Calculated properties

According to revTPSS, MgTiN2 [R-3m] (at 3 GPa) has a computed band gap E_g of 0.29 eV. According to MACE-MPA-0 (machine-learned potential), AsBeHSr [P3m1, no. 156] has a cell volume per atom of 16.4 A^3/atom. At the hybrid DFT (HSE06) level, Sr2Zn3NiSi4N2 [C222] shows a computed band gap E_g of 0.00 eV. According to BLYP, Zn4HgS5 [R3m] has a ΔE_f of -0.77 eV atom⁻¹. At the DFT (LDA) level, CSi [Amm2, no. 38] shows a minimum optical phonon frequency ω_min at the Γ point (imaginary modes negative) of 113.6 1/cm. According to DFT (PBEsol), Sc2ZnAl [Cmmm] has a cell volume per atom of 18.4 A^3/atom. According to DFT (LDA), the potassium ruthenium bromide K2RuBr6 [Fm-3m, no. 225] has a N(E) within ~0.2 eV of E_F of 0.596 states/eV per atom, a spin polarization near the Fermi level of -96.49 % and a largest local magnetic moment (spin contribution) of 1.335 μB. According to DFT (LDA), IO2SbZn [P21/m, no. 11] (remark: doubtful) has a reciprocal of the direction-averaged inverse hole effective mass of 0.873 m0. According to DFT (PBEsol), ordered Cd0.25Zn0.75Se0.75Te0.25 [Cm, no. 8] (-1.5% [001] uniaxial strain) has a minimum optical phonon frequency ω_min at the Γ point (imaginary modes negative) of 29.05 1/cm. According to HSE06+D3(BJ), ordered PtSSe0.5Te0.5 [P1, no. 1] has a computed band gap E_g of 0.00 eV. According to vdW-DF3-opt2, In2AlP3 [P-3m1] (-1% biaxial strain in the (0001) plane) has a N(E) within ~0.2 eV of E_F of 0.501 states/eV per atom, a ΔE vs. the undeformed cell of 1.590 meV per atom and a mean biaxial stress (tension positive) of -1.335 GPa. At the DFT (r2SCAN) level, the Nb-Fe compound NbFe2 [I4/mmm, no. 139] shows a magnetic moment per atom of 1.24 μB per atom. At the hybrid DFT (HSE06) level, Cd3Mg3Se2Te4 [P3m1, no. 156] ((0001)-plane biaxial strain: +0.5%) shows a computed band gap E_g of 1.76 eV. At the hybrid DFT (HSE06) level, the niobium boride NbB4 [Immm, no. 71] shows a cell volume per atom of 9.0 A^3/atom. At the HSE12+SOC level, the indium tungsten oxide In2WO6 [P-31m, no. 162] shows a bulk modulus K of 226 GPa. As measured, P2SnZn (I-42d) has a band gap of 1.45 eV (chalcopyrite). At the B1WC level, chalcopyrite P2SnZn shows a computed band gap E_g of 1.67 eV. At the DFT (PBEsol) level, the ruthenium aluminum silicide Ru3Al2Si [P4/mmm, no. 123] (keeping the Co3Al2Si lattice) shows a computed band gap E_g of 0.00 eV. At the hybrid DFT (HSE06) level, the potassium cadmium yttrium fluoride KCdYF6 [P312, no. 149] shows a computed band gap E_g of 7.23 eV. At the hybrid DFT (HSE06) level, ordered Nb0.5Ta0.5Mo2 [Cmmm, no. 65] (sheared by +4.5% between the [100] and [001] axes) shows a computed band gap E_g of 0.00 eV. At the EAM (force field) level, the Mo-Al compound MoAl5 [Amm2, no. 38] shows a bulk modulus K of 77 GPa. According to DFT (r2SCAN), Hf3C2 [R3m] has a N(E) within ~0.2 eV of E_F of 0.527 states/eV per atom, a direction-averaged Drude plasma frequency of 2.868 eV, a ħω_p,ab of 3.139 eV, an ω_p ∥ c of 2.227 eV, an orientationally averaged ρλ figure of merit of 21.04 10⁻¹⁶ Ω m² and a ρ_0λ within the basal plane of 19.77 10⁻¹⁶ Ω m². According to optB88-vdW, the zirconium molybdenum carbide ZrMo2C [P63/mmc, no. 194] (remark: doubtful: it includes the strain energy of another functional's geometry) has a ΔE_f of -0.05 eV atom⁻¹. According to DFT (PBEsol), MgZn2S2Te [P3m1] has a C13 of 36.31 GPa, a C33 of 102.9 GPa, a C44 of 20.35 GPa, a polycrystalline Poisson's ratio ν (Hill average) of 0.320, a longitudinal wave velocity of the polycrystalline aggregate of 4.688 km/s and a speed of sound (shear waves, polycrystal) of 2.412 km/s. At the DFT (r2SCAN) level, ordered Cd0.6Zn0.4Se0.4Te0.6 [Imm2, no. 44] shows a cell parameter a of 4.370 angstrom, a unit cell dimension b of 4.390 angstrom, a c-axis lattice parameter of 31.09 angstrom, a density of 5.617 g/cm³ and a mean nearest-neighbor separation of 2.662 angstrom.